Computed values

ordered Zn0.5Hg0.5GePAs (space group P1, triclinic) by DFT-LDA → energy of mixing from ZnGePAs and HgGePAs in the Cc structure 6.744 meV/atom